Calculated properties

Calculations on an O atom (neighbours In at 2.11 Å (which has 6 O), In at 2.16 Å (6 O), In at 2.30 Å (5 O), In at 2.64 Å (6 O); 2.58 Å from the defect) at interstitial H (charge -1; as H on metal; nearest metals In at 1.8 Å, In at 2.2 Å, In at 2.5 Å, In at 3.0 Å and In at 3.1 Å) in a-InGaO (In:Ga = 3:1) with HSE06 on r2SCAN geometries (remark: such values missed their lab check; a learned potential made the glass; usually not the lowest form at this charge) yield a NQCC C_Q for ¹⁷O of -2.58 MHz and a quadrupolar asymmetry of 0.58.

With r²SCAN, we obtain for an O atom (bonded to 1 In and 2 Ga; 2.78 Å from the defect) at interstitial H (charge -1; as a hydroxyl; nearest metals Zn at 2.5 Å, Ga at 2.5 Å, In at 2.8 Å, Zn at 2.8 Å and In at 3.0 Å) in amorphous In-Ga-Zn oxide (In:Ga:Zn = 2:2:1) (remark: such values missed their lab check; a learned potential made the glass; metals trap two of the electrons, and in HSE06 such forms are almost never as stable as charge +1) a NQCC C_Q for ¹⁷O of 5.52 MHz and a quadrupolar asymmetry of 0.25.

Calculations on NO adsorbed on Ru/Si-terminated CsCl-type RuSi(110) (0.97 nm² cell) with RPBE//rev-vdW-DF2 (remark: not checked against measurements) yield an average chemisorption or physisorption energy per adsorbate at 1.0 per nm², negative if bound of -1.58 eV, an average chemisorption or physisorption energy per adsorbate at 4.1 per nm², negative if bound of -1.30 eV, an average chemisorption or physisorption energy per adsorbate at 6.2 per nm², negative if bound of -1.16 eV, an average chemisorption or physisorption energy per adsorbate at 8.2 per nm², negative if bound of -1.05 eV, an average chemisorption or physisorption energy per adsorbate at 9.3 per nm², negative if bound of -1.00 eV and an average chemisorption or physisorption energy per adsorbate at 10.3 per nm², negative if bound of -0.90 eV.

With rev-vdW-DF2 on r2SCAN+rVV10 geometries, we obtain for one Na atom on free-standing graphene with a divacancy whose 4 rim atoms each carry one H (remark: the same calculation in r2SCAN+rVV10 missed its lab check) an E_sheet + E_free atom − E_sheet+atom at the most stable site of 0.80 eV, an energy at the penetration transition state, referenced to the free atom of 1.10 eV, an energy at the global minimum site vs. adatom on the pristine sheet of -0.09 eV and a saddle-point energy for permeation through the sheet, relative to an adatom on the pristine sheet of 1.81 eV.

Calculations on a threefold-coordinated Si atom (O_3≡Si•) near the interface of SiO2 on Si(001) (model 2) (2.6 Å into the amorphous SiO2 from interface 1, total charge 0, reaction: Si• + H2O → Si-OH + H) with LC-ωPBE (remark: one path at one site in one model; not checked against measurements) yield an energy change from the isolated neutral dangling bond and gaseous H2O to the initial state of -0.10 eV, a TS energy referenced to the separated reactants, neutral dangling bond and gas-phase H2O of 0.91 eV and an energy of the final state with respect to the neutral dangling bond plus free H2O of -0.56 eV.

Calculations on F adatom on clean Ti(0001) (coverage 0.84 per nm²) with r2SCAN+rVV10 (remark: this method missed its lab check; the slab's magnetism is unchecked; the slab's magnetism is probably much exaggerated) yield an electronic adsorption energy ΔE_ads, exothermic negative of -6.58 eV and a binding energy relative to ½ F2 (negative = more stable than ½ F2) of -5.72 eV.

Calculations on the Ne + Rh system (two neutral atoms in free space) (lowest electronic state found, relative to the separate atoms) with scalar-relativistic CCSD(T) (remark: not checked against measurements) yield a potential energy of interaction with the atoms 1.3 Å apart of 18.27 eV, a potential energy of interaction with the atoms 1.4 Å apart of 11.56 eV, a potential energy of interaction with the atoms 1.5 Å apart of 7.356 eV, a potential energy of interaction with the atoms 2 Å apart of 1.071 eV, a potential energy of interaction with the atoms 2.2 Å apart of 0.516 eV and a potential energy of interaction with the atoms 2.4 Å apart of 0.265 eV.

Calculations on CH3I* dissociation to CH3* + I* at the (110) surface of tungsten with RPBE//rev-vdW-DF2 (remark: not checked against measurements) yield an energy change of the surface reaction, each species adsorbed on its own of -1.90 eV.

Calculations on the gas-phase silylation Cu(hfac)(vtms) + SiH4 → Cu(SiH3)(vtms) + Hhfac (Hhfac: hexafluoroacetylacetone (enol), hfac: hexafluoroacetylacetonate, vtms: vinyltrimethylsilane, SiC5H12) with PBE0-D3(BJ)//ωB97X-D3(BJ) (remark: not checked against measurements) yield a Δ_rH(298 K) of 134.5 kJ mol⁻¹.

With r2SCAN-D4/SMD//B3LYP-D4 with no outer waters and a literature proton hydration energy, we obtain for the aqueous half-reaction [Co(HO2)(H2O2)(O2)(H2O)3] + e⁻ ⇌ [Co(HO2)3(H2O)3]⁻ (ligand, in any protonation state: peroxide) (remark: the same calculation in ωB97M-V/SMD missed its lab check; the method's mean absolute error on like measurements is 0.26 V; a ligand is largely a radical, so the oxidation state is only formal) a standard electrode potential vs SHE of 0.09 V.

Calculations on a Ga atom (bonded to 4 O; 1.79 Å from the defect) at an O vacancy (charge +2; the missing O was bonded to 1 Ga and 2 Zn; nearest metals Ga at 1.8 Å, Zn at 2.1 Å, Zn at 2.2 Å, Ga at 3.2 Å and Zn at 3.5 Å) in amorphous Ga-Zn oxide (Ga:Zn = 1:1) with r²SCAN (remark: such values missed their lab check; a learned potential made the glass; the sign means little, as η is near 1) yield a ⁷¹Ga quadrupole coupling constant (C_Q) of 28.7 MHz and a quadrupolar asymmetry of 0.97.

Calculations on the gas-phase dissociative ionization e⁻ + IrOF3 → IrOF2 + F⁺ + 2 e⁻ with r2SCAN-D4//ωB97X-D3(BJ) (remark: not checked against measurements) yield a thermochemical threshold at 0 K of 20.73 eV.

With r²SCAN, we obtain for tetragonal (P42/nmc) ZrO2 with Gd on 6.25% of the cation sites and compensating vacancies on 1.56% of the O sites (stress-free, one quasi-random Zr30Gd2O63 cell) (remark: the same calculation in r2SCAN+rVV10 missed its lab check) a direction-averaged clamped-strain static permittivity of 47.8, a smallest principal static relative permittivity, strain-clamped of 21.0, a median principal value of the static relative permittivity tensor, constant strain of 59.7 and a largest principal static ε_r at constant strain of 62.7.

With B2GP-PLYP-D3(BJ)//ωB97X-D3(BJ), we obtain for gaseous SnH3(OMe) (name: trihydrido(methoxo)tin) (remark: not checked against measurements) an IE_v of 9.91 eV and an adiabatic ionisation energy of 9.23 eV.

With r²SCAN, we obtain for Re on Hf's site in HfO2 (Pca21) a Bader charge on Re for defect charge state q = -3 of 0.98 e.

Calculations on the reaction Rh(hfac)* → Rh(CF3C(O)CC(CF3)O)* + H* on Rh(211) (hfac: hexafluoroacetylacetonate) with optB88-vdW//rev-vdW-DF2 (remark: this method puts whole depositions too far uphill) yield an energy change of the surface reaction, each species adsorbed on its own of 0.10 eV.

With TASK, we obtain for an N vacancy near the interface of pseudomorphic Al0.25Ga0.75N on GaN(0001) (6.2 Å into the GaN from interface 2, the N face, (000-1), of GaN against Al0.25Ga0.75N, at a site bonded to 4 Ga) (remark: one site in one model; the same calculation in HSE06 missed its lab check) an ε(+1/0) − E_VBM, GaN of 2.69 eV and an ε(0/-1) − E_VBM, GaN of 2.73 eV.

Calculations on the reaction Ru(PhEt)(Et-chd) → Ru(PhEt)* + Et-chd (Ru(PhEt)(Et-chd) = (1-ethyl-1,4-cyclohexadiene)(ethylbenzene)ruthenium) on hydroxylated monoclinic ZrO2(-111) facet bearing 4.5 bridging OH groups per square nanometer (1.33 nm² cell, gas at 10 Pa) with transition-state theory on rev-vdW-DF2//r2SCAN+rVV10 (remark: this method missed its lab check on sticking probabilities; a lower path may exist; a structure isn't fully relaxed; with estimated vibrations) yield an Arrhenius activation energy of the reaction from the adsorbed state at 250 °C of 2.37 eV, a log10 of the first-order rate constant for reaction of the adsorbed species, in s⁻¹, at 250 °C of -10.0, a log10 k_r (reverse reaction, k_r in s⁻¹) at 250 °C of -1.8 and a log10 of the reactive sticking probability at 250 °C of -20.8.

With HSE06, we obtain for silicon-site chromium (Cr_Si) in quartz (silicon(IV) oxide) (P3221) (charge -2, spin 2, about C2 symmetry, nucleus: O with 2 Si at 1.60 to 1.63 Å, 3.47 Å from the atom with the most spin, mean of 2 alike) an isotropic ¹⁷O HFCC of -0.13 MHz, an electron–nuclear dipolar coupling constant T for ¹⁷O (A∥ = A_iso + 2T) of -0.27 MHz, a ¹⁷O C_Q of -5.37 MHz, a η_EFG of 0.34, an atomic spin population (Voronoi partitioning) of 0.003 electrons and an atomic p spin population ρ_p (PAW sphere) of 0.001 electrons.

With a collision-limit estimate on r2SCAN-D4//PBE0-D3(BJ) with Lindemann falloff, we obtain for the gas-phase reaction SiI(CH3)3 → Si(CH3)3 + I (remark: not checked against measurements) a log10 of an upper bound on the rate constant in s⁻¹ at 300 °C, in 100 Pa of N2 of -12.9.

With transition-state theory on CCSD(T)//PBE0-D3(BJ), we obtain for the gas-phase reaction Si3H8 + HF → SiH2(SiH3)F + SiH4 (remark: not checked against measurements; the barrier from the reactants' complex may be much higher) a decadic logarithm of the rate per molecule (s⁻¹) at T = 200 °C with 100 Pa of the co-reactant of -14.8, a decadic logarithm of the rate per molecule (s⁻¹) at T = 300 °C with 100 Pa of the co-reactant of -11.7 and a decadic logarithm of the rate per molecule (s⁻¹) at T = 400 °C with 100 Pa of the co-reactant of -9.5.

Calculations on the formation of CH3CHC* and H* from adsorbed CH3CH2C on (010)-oriented ScSi with Sc/Si surface termination (Miller indices for c < a < b) with harmonic transition-state theory on rev-vdW-DF2 (remark: this method missed its lab check on barriers; the program warned about an electronic state) yield a 200 °C forward rate constant, log10(k/s⁻¹) of 7.2, a 300 °C forward rate constant, log10(k/s⁻¹) of 8.2 and a 400 °C forward rate constant, log10(k/s⁻¹) of 9.0.

Calculations on gallium-site vanadium in gallium mononitride with G0W0 from r2SCAN + r2SCAN relaxation energies (remark: less sure for a partly filled d or f shell; the host's gap may be too narrow; not converged with the cell's size; not checked against measurements) yield a charge-state transition level (2+/+) referenced to the VBM of 1.43 eV.

Calculations on an ordered monolayer of the thiol C12H26S (R-SH → RS* + ½ H2, R = dodecyl) on clean Cu(100) single-crystal surface (3.94 molecules per nm², 1 per cell) with rev-vdW-DF2 (remark: without the metal adatoms that real thiolates bind) yield a number of gauche dihedrals in the tail chains of 0 per cell, a number of adsorbate–surface bonds averaged over the molecules of 4 per molecule and an average S(molecule)–Cu(surface) bond distance of 2.39 Å.